{"compound": "oxygen vacancy near the a-HfO2/a-SiO2 interface (model 2)", "system": "2.6 Å into the amorphous HfO2 from interface 1, total charge 0, reaction: the O vacancy + H2 → 2 H on its cations", "method": "RPBE", "remark": "one path at one site in one model; the products have a lower arrangement; not checked against measurements", "final-state energy, EFS, with the bare neutral site and H2 in the gas phase as the energy zero [eV]": -0.74}